Simulation summary

PET-MAD-S 1.6+D3(BJ) (machine-learned potential) predicts that substitutional Zn on the In site (ZnIn) in In4Ga2As5Sb (P2) (substituted fraction x = 1/8) has an energy of substitution of 0.4 eV. PET-OMat-S+D3(BJ) (machine-learned potential) predicts that substitutional B on the C site (BC) in rhombohedral BaCN2 (substituted fraction x = 1/12) has an energy of substitution of 0.5 eV. r²SCAN+rVV10 predicts that substitutional Fe on the Al site (FeAl) in tetragonal Pt3Al (P4/mbm) (substituted fraction x = 1/8) (remark: doubtful: it includes the strain energy of another functional's geometry) has an energy of substitution of 2.0 eV. PBEsol gives substitutional Pd on the Ni site (PdNi) in Ni3C (P6322) (substituted fraction x = 1/18) an energy of substitution of 0.5 eV. HSE06 predicts that Se substituting for P in MoPAs (C2/m) (1 in 12) (remark: doubtful: it includes the strain energy of another functional's geometry) has an energy of substitution of 1.0 eV. PBEsol gives substitutional Ta on the Ca site (TaCa) in CaPd2Sb (Pnma) (substituted fraction x = 1/8) an energy of substitution of 2.9 eV. rVV10 gives substitutional As on the Te site (AsTe) (site 1 of 3) in Ga8Te3Se4S (P1) (substituted fraction x = 1/6) (remark: doubtful) an energy of substitution of 0.6 eV. AM05 gives Pd substituting for Al in fluorite-type PtAl2 (Fm-3m) (1 in 16) (remark: doubtful: it includes the strain energy of another functional's geometry) an energy of substitution of 1.0 eV.